First-principles data

Task: estimate the rev-vdW-DF2 result for Rh(C2H4)(ads) → Rh(ads) + C2H4(ads) on Rh(211) (remark: this method puts whole depositions too far uphill).
Answer: reaction energy with each species adsorbed separately -0.04 eV

Q: What does optB88-vdW//rev-vdW-DF2 give for splitting of AlH(CH3)Cl* into AlHCl* + CH3* on the mixed aluminum/scandium-terminated Al3Sc(111) surface (remark: this method puts whole depositions too far uphill)?
A: The reaction energy with each species adsorbed separately is 0.12 eV.

Q: What does optB88-vdW//rev-vdW-DF2 give for the reaction Ru(EtCp)(dmpd)* → Ru(dmpd)* + (EtCp)* on Ru(0001) (dmpd: 2,4-dimethylpentadienyl) (remark: this method puts whole depositions too far uphill; an adsorbed state has a lower form, perhaps behind a barrier)?
A: The reaction energy with each species adsorbed separately is -2.29 eV.

Q: What does DFT (r2SCAN) give for a Ga atom (bonded to 4 O; 3.77 Å from the defect) at an O vacancy (charge +2; the missing O was bonded to 3 Ga; nearest metals Ga at 1.7 Å, Ga at 1.9 Å, Zn at 3.1 Å, Zn at 3.3 Å and Ga at 3.4 Å) in amorphous In-Ga-Zn oxide (In:Ga:Zn = 1:3:2) (remark: such values missed their lab check; a learned potential made the glass; includes a lasting rearrangement of the glass)?
A: The ⁷¹Ga quadrupole coupling C_Q (eQV_zz/h) is -10.2 MHz and the electric field gradient asymmetry parameter is 0.52.

Task: estimate the transition-state theory on r²SCAN+rVV10 result for MoCl5 adsorbed on a full inhibitor layer of diethyl sulfide (bound by Et2S → C2H5S* + C2H5*; 2.7 per nm²), less one molecule per cell, on W (110), bare (at a gas pressure of 10 Pa, in a 1.48 nm² simulation cell) (remark: not checked against measurements; the inhibitors move aside, over an unknown barrier; with estimated vibrations).
Answer: log10 of the equilibrium site occupancy (fraction of sites) by the intact molecule at 400 °C, neglecting reactions 0.0

Q: What does B2GP-PLYP-D3(BJ)//ωB97X-D3(BJ) give for the gas-phase DEA reaction e⁻ + PbBr → Pb⁻ + Br (remark: not checked against measurements)?
A: The thermochemical threshold at 0 K is 2.44 eV.

Q: What does HSE06 on r²SCAN+rVV10 geometries give for Sc-doped layered hexagonal AlN (41.7% of cation sites, layers held flat) (-3% biaxial strain relative to the wurtzite phase's (0001) plane, one Al28Sc20N48 SQS cell) (remark: not checked against measurements)?
A: The highest occupied eigenvalue with the wurtzite film's set to zero (anion alignment) is 1.50 eV and the lowest unoccupied level with respect to that of the wurtzite film, using the anions for alignment is -0.86 eV.

Task: estimate the transition-state theory on rev-vdW-DF2//r²SCAN+rVV10 result for tetrakis(dimethylamido)hafnium adsorbed on a full inhibitor layer of acetylacetone (enol) (bound by Hacac → C5H7O2* + ½ H2; 3.4 per nm²), less one molecule per cell, on clean TiN(100) surface (at a gas pressure of 10 Pa, in a 1.78 nm² simulation cell) (remark: not checked against measurements; with estimated vibrations).
Answer: log10 of the equilibrium site occupancy (fraction of sites) by the intact molecule at 250 °C, neglecting reactions -11.1

Task: estimate the ωB97M-V//ωB97X-D3(BJ) result for the reaction MgBr(NH2)⁺(g) → MgBr(g) + NH2⁺(g) (remark: not checked against measurements).
Answer: E_diss at 0 K 5.78 eV

Q: What does RPBE ΔSCF on r²SCAN+rVV10 geometries give for a surface Cu atom (bonded to 9 Cu, and to I and Sn of the adsorbate; level with the adsorbate-free surface's top heavy atom; one of 2 alike) beside reacted SnI4 (split into I2Sn (on Cu) and 2 × I (on Cu)) on bare (111)-oriented copper surface (areal coverage of 1.14 per square nanometer) (remark: its lab check passed, but had no case like this; other products may be lower)?
A: The Cu 2p3/2 binding energy (referenced to the Fermi level, calibrated to one measured line) is 932.88 eV and the Cu 2p3/2 BE shift from the substrate signal is 0.07 eV.

Task: estimate the r²SCAN+rVV10//rev-vdW-DF2 result for the fragmentation Ta(NH)F3(a) → TaF3(a) + NH(a) on (10-11)-oriented ε-TaN with nitrogen termination (remark: the same calculation in rev-vdW-DF2 missed its lab check; the saddle has no imaginary mode on a rigid slab).
Answer: energy barrier for the surface reaction from the adsorbed initial state 0.68 eV

Task: estimate the DFT (r2SCAN) result for an O atom (bonded to 3 Ga at 1.84 to 1.95 Å) in amorphous oxide with a metal composition of In:Ga:Zn = 2:3:1 (non-defective cell, melt-quench realization 2) (remark: such values missed their lab check; a learned potential made the glass).
Answer: ¹⁷O C_Q 6.08 MHz and electric field gradient asymmetry parameter 0.43